Computed values

According to r2SCAN+rVV10, Sr8P5 [C2/m] has a plasma frequency of 0.90 eV, a rms Fermi velocity of 2.85 ×10⁵ m/s, a resistivity times mean free path of 189 ×10⁻¹⁶ Ω m², a lowest plasma frequency of 0.75 eV, a highest plasma frequency of 1.04 eV and a resistivity times mean free path along best axis of 144 ×10⁻¹⁶ Ω m².
According to r²SCAN, RhPt3Al2 [Pmc21] has an interband ε2 (3 eV) of 12 and an interband ε2 (5 eV) of 6.7.
At the r²SCAN level, rhombohedral Ga3Ir2Li3 [R3m] shows a resistivity times mean free path along worst axis of 23.3 ×10⁻¹⁶ Ω m².
At the r²SCAN level, CaIrN [P42/mmc] shows a states at the Fermi level per eV per atom of its element (Ca 3d) of 0.11, a states at the Fermi level per eV per atom of its element (Ir 5d) of 0.49 and a states at the Fermi level per eV per atom of its element (N 2p) of 0.20.
At the r²SCAN level, monoclinic Ga10Pb3GeO20 [C2/m] shows an electron density of states mass of 0.80 m_e, an effective density of conduction states at 300 K of 1.8e+19 per cm³, a distance to the next conduction band of 0.65 eV, a hole mass of 4.5 m_e, a hole density of states mass of 8.2 m_e and an effective density of valence states at 300 K of 5.9e+20 per cm³.
According to r²SCAN, hexagonal Pr4NS3Cl3 [P63mc] has a shear modulus of 22.1 GPa, a Young's modulus of 59.1 GPa, a Poisson ratio of 0.34, a density of 4.87 g/cm³, a hydrostatic bulk modulus of 61.5 GPa and a universal anisotropy index of 0.48.
According to r2SCAN+rVV10, orthorhombic ZrCuBa2Te5 [Cmc21] has a mean Bader charge (Ba) of 1.37 e, a mean Bader charge (Cu) of 0.18 e, a mean Bader charge (Zr) of 1.81 e and a mean Bader charge (Te) of -0.95 e.
At the r²SCAN level, orthorhombic RuTm3 [Pnma] shows a states at the Fermi level per eV per atom of its element (Tm 5d) of 0.53 and a states at the Fermi level per eV per atom of its element (Ru 4d) of 0.23.
At the r²SCAN level, tetragonal Ba2SeO5 [I4mm] shows a distance to the next valence band of 0.67 eV.
At the r2SCAN+rVV10 level, monoclinic C13H20N2O5 [C2/c] shows a mean Bader charge (C) of 0.51 e, a mean Bader charge (H) of 0.10 e, a mean Bader charge (O) of -1.22 e and a mean Bader charge (N) of -1.31 e.
At the r²SCAN level, BaRhPt [Imma] shows a states at the Fermi level per eV per atom of its element (Ba 5d) of 0.12, a states at the Fermi level per eV per atom of its element (Rh 4d) of 0.87 and a states at the Fermi level per eV per atom of its element (Pt 5d) of 0.35.
According to r²SCAN, rhombohedral CuPdMgSr [R3m] has a bulk modulus of 46 GPa.
According to r2SCAN+rVV10, orthorhombic AgSmBaS3 [Cmcm] has a nearest neighbours (Ag–S) of 2.51 Å, a nearest neighbours (Sm–S) of 2.82 Å and a nearest neighbours (Ba–S) of 3.10 Å.
At the r²SCAN level, cubic SnPtGdLi [F-43m] shows a mean Bader basin volume (Li) of 3.6 Å³, a mean Bader basin volume (Gd) of 17.8 Å³, a mean Bader basin volume (Pt) of 28.3 Å³ and a mean Bader basin volume (Sn) of 26.9 Å³.
According to r2SCAN+U, monoclinic Tl4Ni7P6O24 [Cm] has a formation energy of -1.94 eV per atom.
According to r²SCAN, orthorhombic Zr6MgSc [Amm2] has an elastic constant (C11) of 149 GPa, an elastic constant (C12) of 58.6 GPa, an elastic constant (C13) of 48.2 GPa, an elastic constant (C22) of 129 GPa, an elastic constant (C23) of 54.7 GPa and an elastic constant (C33) of 140 GPa.